Q: What does r2SCAN give for Ba2CaSnSe3S (Pm)?
A: The mean interatomic distance between selenium and its 6 nearest neighbouring atoms is 3.156 angstrom and the mean interatomic distance between sulfur and its 6 nearest neighbouring atoms is 3.108 angstrom.